DFT results

Sn1 Te2 Zn1, sheet, bilayer, 0° twist, Te at the hollow site; HSEsol (remark: doubtful); electron affinity 5.41 eV
S2 Sn1, sheet, bilayer, parallel stacking, S over S; LDA; electron affinity 5.48 eV
S1 Se1 W1, sheet, two monolayers stacked with a 180° twist, sulfur above selenium; LDA (remark: doubtful); electron affinity 3.59 eV
ordered AlSe<sub>0.5</sub>S<sub>0.5</sub>, sheet, two monolayers in the same orientation, selenium above sulfur; LDA; electron affinity 4.12 eV
Se1 Te1 W1, sheet; r²SCAN+rVV10 (remark: doubtful); electron affinity 3.35 eV
Bi1 Sb1 Se1 Te2, sheet, bilayer, parallel stacking, Te over Te; r²SCAN+rVV10 (remark: doubtful); electron affinity 4.28 eV
Br2 Co1, sheet, two monolayers in the same orientation, bromine above cobalt; HSEsol (remark: doubtful: the run may have ended in a false, metastable or unconverged electronic or spin state); electron affinity 4.08 eV
Bi2 Te3, sheet, bilayer, one layer rotated by 180°, Te directly above Te; LDA; electron affinity 4.63 eV
S2 W1, sheet, bilayer, one layer rotated by 180°, S directly above S; PBE+D3(BJ); electron affinity 3.84 eV
In1 Sb1 Se2 Te1, sheet, two monolayers in the same orientation, tellurium above indium; r2SCAN (remark: doubtful); electron affinity 5.80 eV
Ge1 Sc2 Se2 Te2, sheet; rev-vdW-DF2 (remark: doubtful); electron affinity 5.23 eV
HfSe2, sheet; revTPSS; electron affinity 5.02 eV
Bi2 Se3, sheet, bilayer, 0° twist, Se over deeper-lying Se; HSE06; electron affinity 4.96 eV
MgI2, sheet; r²SCAN+D3(BJ); electron affinity 2.38 eV
In1 S1, sheet, bilayer, parallel stacking, S over S; PBE+D3; electron affinity 4.67 eV
PbI2, sheet, two layers, parallel, I over I; r²SCAN+D3(BJ); electron affinity 3.63 eV
Ca1 Cl2, sheet; r²SCAN+D3(BJ); electron affinity 2.23 eV
Bi2 Se2 Te1, sheet, two monolayers in the same orientation, selenium above bismuth; HSE06@PBE; electron affinity 4.49 eV
ordered In<sub>0.5</sub>Ga<sub>0.5</sub>O, sheet, bilayer, parallel stacking, O over O; PBE (remark: doubtful: the smearing may have much effect on the result); electron affinity 7.11 eV
ordered In<sub>0.5</sub>Ga<sub>0.5</sub>S, sheet, two monolayers stacked with a 180° twist, sulfur above indium; PBEsol+D3(BJ) (remark: doubtful); electron affinity 4.94 eV
Mo1 Te2, sheet, bilayer, one layer rotated by 180°, Te directly above Te; rev-vdW-DF2; electron affinity 4.01 eV
WTe2, sheet; HSE06@PBE; electron affinity 3.18 eV
Br1 P1 Zn2, sheet, two monolayers stacked with a 180° twist, bromine above phosphorus; revPBE+D3(BJ) (remark: doubtful); electron affinity 3.92 eV
Ga1 Se1, sheet, bilayer, parallel stacking, Se over Se; LDA; electron affinity 4.34 eV